First-principles data

Compound, Symmetry, Method, Result
AuGe2Hf, "P4/nmm, tetragonal", DFT (r2SCAN), ε2^inter(0.5 eV) 54; ε2^inter(0.75 eV) 57; ε2^inter(1 eV) 52; ε2^inter(1.25 eV) 38; ε2^inter(1.5 eV) 29; ε2^inter(2 eV) 23
Cu2GaZn3, "C2/m, monoclinic", DFT (r2SCAN), ε2^inter(3 eV) 18; ε2^inter(5 eV) 4.9
As2CrO2Y2Zn, "P-4m2, tetragonal", DFT (r2SCAN), ε2^inter(3 eV) 7.3; ε2^inter(5 eV) 8.7
Au5InLa, "P4/nmm, tetragonal", DFT (r2SCAN), ε2^inter(3 eV) 12; ε2^inter(5 eV) 6.2
Te2YZn, "Amm2, orthorhombic", r²SCAN+rVV10, ε2^inter(0.5 eV) 0.00; ε2^inter(0.75 eV) 0.00; ε2^inter(1 eV) 0.02; ε2^inter(1.25 eV) 0.31; ε2^inter(1.5 eV) 2.3; ε2^inter(2 eV) 7.2
NiRh3Se8, "C2/m, monoclinic", r²SCAN+rVV10, ε2^inter(0.5 eV) 60; ε2^inter(0.75 eV) 42; ε2^inter(1 eV) 32; ε2^inter(1.25 eV) 23; ε2^inter(1.5 eV) 18; ε2^inter(2 eV) 17
YRh4GaSn2, R-3m, DFT (r2SCAN), ε2^inter(3 eV) 12; ε2^inter(5 eV) 7.9
AlCu2LaMg, "I-4m2, tetragonal", DFT (r2SCAN), ε2^inter(0.5 eV) 98; ε2^inter(0.75 eV) 63; ε2^inter(1 eV) 27; ε2^inter(1.25 eV) 20; ε2^inter(1.5 eV) 14; ε2^inter(2 eV) 16